| Crystal | System | Functional | Remark | ZPE correction to the barrier measured from the separated reactants (free gas and empty glass) [eV] |
|---|---|---|---|---|
| Si42C10O64 model of amorphous silicon oxycarbide containing 9 at.% carbon and no hydrogen | reaction Si-O + HBr → Si-Br + H-O of one molecule with one Si-O bond, at one 1.65 Å bond picked for a low transition state, with the attacked Si bonded to 3 O and 1 C, and the leaving O to 2 Si at an angle of 92° to the bond | r²SCAN+rVV10 | the glass is a bond-switching model; the highest of 2 saddles | 0.02 |